Calculated properties

- Lu5Ru4In [P4/mmm]: r2SCAN+SOC ΔH_f -0.54 eV atom⁻¹